Calculated properties

ScRh₅In₄ (space group C2/m) / r2SCAN / crystal density: 10.30 g cm⁻³ / energy above the convex hull of competing phases: 2 meV/atom / atomisation energy per atom: 4.75 eV atom⁻¹ / density of states at the Fermi level: 0.45 per eV per atom
CaLaAlGeO₆ (space group Pc) / r2SCAN / crystal density: 5.82 g cm⁻³ / atomisation energy per atom: 6.09 eV atom⁻¹
ordered SiSe₀.₅S₁.₅ (space group P2₁/c) / r2SCAN / crystal density: 2.38 g cm⁻³ / energy above the convex hull of competing phases: -1 meV/atom / atomisation energy per atom: 4.16 eV atom⁻¹
Nb₃W₂Tl (space group Cmcm) / r2SCAN / crystal density: 12.58 g cm⁻³ / energy above the convex hull of competing phases: 130 meV/atom / atomisation energy per atom: 6.13 eV atom⁻¹ / density of states at the Fermi level: 0.69 per eV per atom
FeCoAlSi (space group F4̄3m) / r2SCAN / crystal density: 6.60 g cm⁻³ / energy above the convex hull of competing phases: 20 meV/atom / atomisation energy per atom: 4.81 eV atom⁻¹ / density of states at the Fermi level: 0.21 per eV per atom
Ca6N2Te3 (space group R-3c) / r2SCAN+rVV10 / crystal density: 4.00 g cm⁻³ / energy above the convex hull of competing phases: -76 meV/atom / atomisation energy per atom: 4.34 eV atom⁻¹
Cd₃₁CmAsTe₂₃S₈ (space group Cm) / r2SCAN+rVV10 / crystal density: 5.69 g cm⁻³ / energy above the convex hull of competing phases: 42 meV/atom / atomisation energy per atom: 2.63 eV atom⁻¹
Ca₁₇CuMo₆O₃₅F (space group P1) / r2SCAN / crystal density: 3.81 g cm⁻³ / energy above the convex hull of competing phases: 31 meV/atom / atomisation energy per atom: 5.75 eV atom⁻¹
ScRu₃Be₂Al₆ (space group P6/mmm) / r2SCAN / crystal density: 5.25 g cm⁻³ / energy above the convex hull of competing phases: 125 meV/atom / atomisation energy per atom: 4.88 eV atom⁻¹ / density of states at the Fermi level: 0.24 per eV per atom
MoTe₅O₁₈ (space group Pc) / r2SCAN+rVV10 / crystal density: 6.19 g cm⁻³ / energy above the convex hull of competing phases: 5 meV/atom / atomisation energy per atom: 4.09 eV atom⁻¹
Ni₂ZnGe₃ (space group Pn3̄m) / r2SCAN / crystal density: 7.50 g cm⁻³ / energy above the convex hull of competing phases: 19 meV/atom / atomisation energy per atom: 3.91 eV atom⁻¹ / density of states at the Fermi level: 0.31 per eV per atom
ScV₄C₄ (space group I4/m) / r2SCAN / crystal density: 5.08 g cm⁻³ / atomisation energy per atom: 6.49 eV atom⁻¹ / density of states at the Fermi level: 0.449 per eV per atom
CoAl₃O₆ (space group R3), non-spin-polarized / r2SCAN / crystal density: 4.61 g cm⁻³ / atomisation energy per atom: 6.05 eV atom⁻¹
MgSi₇P₂ (space group I4̄m2) / r2SCAN / crystal density: 2.29 g cm⁻³ / energy above the convex hull of competing phases: 50 meV/atom / atomisation energy per atom: 4.28 eV atom⁻¹
Cs₂ZnTiTe₄ (space group Fddd) / r2SCAN / crystal density: 4.46 g cm⁻³ / energy above the convex hull of competing phases: -27 meV/atom / atomisation energy per atom: 3.11 eV atom⁻¹
ZnTiN₂ (space group Cm) / r2SCAN+rVV10 / crystal density: 4.93 g cm⁻³ / energy above the convex hull of competing phases: 39 meV/atom / atomisation energy per atom: 5.11 eV atom⁻¹
Al₁₆GeSb₁₅ (space group I4̄3m) / revTPSS / crystal density: 4.10 g cm⁻³ / density of states at the Fermi level: 0.21 per eV per atom
CsNaSbClF₆ (space group Cmc2₁) / r2SCAN / crystal density: 4.01 g cm⁻³ / energy above the convex hull of competing phases: 73 meV/atom / atomisation energy per atom: 3.68 eV atom⁻¹
KWO₃ (space group P6₃/mmc) / r2SCAN / crystal density: 6.69 g cm⁻³ / energy above the convex hull of competing phases: 138 meV/atom / atomisation energy per atom: 5.66 eV atom⁻¹ / density of states at the Fermi level: 0.28 per eV per atom
ordered In₀.₅Ga₀.₅S (space group R3m) / r2SCAN+rVV10 / crystal density: 4.32 g cm⁻³ / energy above the convex hull of competing phases: 48 meV/atom
Y₆Cu₁₆Zn₇ (space group Fm3̄m) / r2SCAN / crystal density: 7.33 g cm⁻³ / energy above the convex hull of competing phases: 19 meV/atom / atomisation energy per atom: 3.62 eV atom⁻¹ / density of states at the Fermi level: 0.49 per eV per atom
CeZr₃C₂N₂ (space group R3̄m) / r2SCAN / crystal density: 7.18 g cm⁻³ / energy above the convex hull of competing phases: 16 meV/atom / atomisation energy per atom: 7.17 eV atom⁻¹ / density of states at the Fermi level: 0.33 per eV per atom
K₇La₅H₂O₁₀ (space group P3̄m1) / r2SCAN / crystal density: 4.13 g cm⁻³ / energy above the convex hull of competing phases: 4 meV/atom / atomisation energy per atom: 4.88 eV atom⁻¹
HfTi₂Ru₃ (space group P3̄m1) / r2SCAN / crystal density: 10.47 g cm⁻³ / energy above the convex hull of competing phases: 33 meV/atom / atomisation energy per atom: 6.58 eV atom⁻¹ / density of states at the Fermi level: 0.22 per eV per atom